| Compound | Space group | System | Functional | Remark | Result |
|---|---|---|---|---|---|
| reaction NbCp(CO)4(g) + Si2Cl6(g) + 23/6 H2(g) → NbSi2(s) + 5/3 CH3CCH(g) + 4 CO(g) + 6 HCl(g) | - | - | ωB97M-V with measured sublimation enthalpies and rev-vdW-DF2's formation energy of the solid | this method missed its lab check | reaction enthalpy at 298 K 6.48 eV |
| hydrogenated amorphous silicon, with 10% H (modelled as H12Si108) | - | reaction Si-H + HF → Si-F + H2 of one molecule with one Si-H bond, at one 1.5 Å bond picked as typical, with the attacked Si bonded to H at 1.50, Si at 2.35, Si at 2.36 and Si at 2.36 Å, and the leaving H to 1 Si | r2SCAN on r2SCAN+rVV10 geometries | not checked against measurements; a learned potential made the glass; some cells of the glass have a lower form | energy of the molecule beside the bond before it reacts (relative to the free gas and the empty glass) -0.08 eV |
| isolated slab of 3 cation layers cleaved from bulk Fm-3m fluorite CeO₂ parallel to (100) | - | bare surfaces | HSE06 on r2SCAN+rVV10 geometries | not checked against measurements | surface energy (mean of both faces) 1.4 J/m²; energy relative to the bulk cubic (fluorite, Fm-3m) phase 873.2 meV per cation; magnitude of the difference between its faces' vacuum levels 0.00 eV |
| zinc blende InP | - | oxygen at the phosphorus position, neutral charge state, 1 unpaired electron, defect concentration 1 × 10²⁰ cm⁻³ | HSE06 (partly with r2SCAN force constants) + T-matrix and Boltzmann transport | the same calculation in r2SCAN missed its lab check; leaves out scattering by the defect's spin or reorientation | mean phonon-defect scattering rate from the mass change alone (0.5 THz) 0.00076 ns⁻¹; mean phonon-defect scattering rate from the mass change alone (1 THz) 0.014 ns⁻¹; mean phonon-defect scattering rate from the mass change alone (1.5 THz) 0.11 ns⁻¹; mean phonon-defect scattering rate from the mass change alone (2 THz) 0.60 ns⁻¹; mean phonon-defect scattering rate from the mass change alone (3 THz) 0.54 ns⁻¹ |
| CF2 adsorbed on α-cristobalite SiO2(101) with 2.4 OSiMe3 and 2.4 OH per nm² | - | coverage 0.61 per nm², intact | HSE06-D3//r2SCAN+rVV10 | not checked against measurements; one of several forms of this termination; at best metastable, as a reacted form is lower in r2SCAN+rVV10 | adsorption energy (negative if bound) -0.35 eV |
| a-InGaZnO₄ (cooling rate 270 K/ps) | - | In atom (bonded to 5 O; 3.77 Å from the defect) at an O vacancy (charge +2; the missing O was bonded to 2 In and 1 Ga; nearest metals In at 2.6 Å, In at 2.6 Å, Zn at 2.8 Å, In at 2.9 Å and Ga at 3.1 Å) | r2SCAN | not checked against measurements; a learned potential made the glass; without the cell's charged background, about 0.2 eV higher per unit of positive charge; with the core hole its sign may differ | initial-state In 1s binding-energy shift (relative to its element's mean in the defect-free film) 0.27 eV; initial-state In 1s binding-energy shift (relative to the same atom without the defect) 0.28 eV |
| Nb3Au2 | I4/mmm | r2SCAN structure | HSE06 + Boltzmann transport with a constant mean free path | not checked against measurements | transverse orbital magnetoresistance Δρ/ρ (averaged over three axes, with field times mean free path at 100 T nm) 2.0 %; transverse orbital magnetoresistance Δρ/ρ (averaged over three axes, with field times mean free path at 1000 T nm) 47 %; longitudinal orbital magnetoresistance Δρ/ρ (averaged over three axes, with field times mean free path at 100 T nm) 1.0 %; longitudinal orbital magnetoresistance Δρ/ρ (averaged over three axes, with field times mean free path at 1000 T nm) 25 % |
| the gas-phase ligand exchange ScCp3 + AlH3 → ScHCp2 + AlH2Cp | - | - | r2SCAN-D4//ωB97X-D3(BJ) | not checked against measurements | reaction enthalpy at 298 K 27.4 kJ/mol |
| amorphous In-Zn oxide (In:Zn = 1:5) | - | Zn atom (neighbours O at 1.94, 1.96, 1.96 and 2.14 Å; nearest metal Zn at 2.82 Å; 1.97 Å from the defect) at an O vacancy (charge +1; the missing O was bonded to 2 In and 2 Zn; nearest metals Zn at 2.0 Å, In at 2.3 Å, Zn at 2.5 Å, In at 2.9 Å and Zn at 3.3 Å) | LAK on r2SCAN geometries | not checked against measurements; a learned potential made the glass; it may ionize in a larger cell; the isotropic part lacks core polarization; this form is never the stable one in HSE06 | isotropic ⁶⁷Zn hyperfine coupling 49.0 MHz; principal ⁶⁷Zn hyperfine value (smallest in size) 44.9 MHz; principal ⁶⁷Zn hyperfine value (middle in size) 47.1 MHz; principal ⁶⁷Zn hyperfine value (largest in size) 55.1 MHz |
| amorphous phase of In-Ga-Zn-O with 1:3:2 cation stoichiometry | - | In atom (bonded to 6 O; to 5 O without the defect; 2.30 Å from the defect) at an O vacancy (charge +2; the missing O was bonded to 2 In, 1 Ga and 1 Zn; nearest metals Ga at 2.1 Å, In at 2.3 Å, Zn at 2.5 Å, In at 2.7 Å and Ga at 3.6 Å) | LAK on r2SCAN geometries | such values missed their lab check, which had only other elements; a learned potential made the glass; includes a lasting rearrangement of the glass; the sign means little, as η is near 1 | quadrupole coupling C_Q of ¹¹⁵In -246 MHz |
| gaseous Zr(O)H2 | - | name: dihydridooxozirconium | ωB97X-D3(BJ) | - | zero-point energy 0.358 eV |
| orthorhombic TiSi | Pnma | freestanding 0.59-nm-diameter nanowire oriented along the [100] direction, 12-atom Ti₆Si₆ repeat unit, axial transport at 300 K | PBEsol on rescaled r2SCAN geometries | not checked against measurements; partly reconstructed from the ideal cut; gapped, so only thermal carriers conduct and the value is very unsure | ballistic conductance 0.386 G₀; ballistic conductance per cross-sectional area 0.111 ×10¹⁵ S/m²; ratio to the bulk's ballistic conductance per area 0.438; ratio to the bulk's conductivity (at the same constant relaxation time) 0.150; share of the ballistic conductance in the majority spin channel 67 % |
| gaseous Mg(NMe2)(OH)⁻ | - | doublet, anion of: (dimethylamido)(hydroxo)magnesium | ωB97X-D3(BJ) | - | Mg-N distance 1.964 Å; Mg-O distance 1.881 Å; N-Mg-O angle 119 degrees |
| H₂S adsorbed on the clean Ta(110) surface | - | adsorbed without dissociation, 0.81/nm² | rev-vdW-DF2 | the same calculation in r2SCAN+rVV10 missed its lab check; at best metastable, as a reacted form is lower in r2SCAN+rVV10 | adsorption energy (negative if bound) -1.15 eV |
| hexagonal Co | P6₃/mmc | cleavage along a (0001) plane doped with Ni at Co sites, 4.78 Ni atoms/nm² (1 per 4 primitive surface cells), charge-neutral supercell, cleaved between atomic layers 1.98 Å apart | r2SCAN on rescaled PBEsol geometries | not checked against measurements | relaxed work of separation (both faces together) 4.39 J/m² |
| amorphous phase of In-Ga-Zn-O with 3:1:1 cation stoichiometry | - | O atom (bonded to 3 In and 1 Ga; 2.87 Å from the defect) at an O vacancy holding one H (charge -1; as H on metal; the missing O was bonded to 3 In; nearest metals In at 1.8 Å, In at 1.9 Å, In at 2.1 Å, Ga at 3.5 Å and In at 3.7 Å) | r2SCAN | such values missed their lab check; a learned potential made the glass; it may ionize in a larger cell; metals trap two of the electrons, and in HSE06 such forms are almost never as stable as charge +1 | quadrupole coupling C_Q of ¹⁷O 2.16 MHz; field-gradient asymmetry η 0.24 |